Simulation summary

At the r2SCAN+rVV10 level, Rh3Tl2S2 (R-3m) shows a majority-minus-minority spin polarisation of the current of 0.00 %, a √⟨v_F²⟩ of 3.30 10⁵ m/s, a lowest plasma frequency ωp along any direction of 2.90 eV, a bulk resistivity times mean free path, ρ0λ of 19.0 10⁻¹⁶ Ω m², a (ρλ)_min (best transport axis) of 17.2 10⁻¹⁶ Ω m² and a product of bulk resistivity and mean free path along the least favourable axis of 20.1 10⁻¹⁶ Ω m².

At the r2SCAN+D4 level, ullmannite-type IrSbSe (P2₁3) shows a formation energy per atom of -0.56 eV atom⁻¹.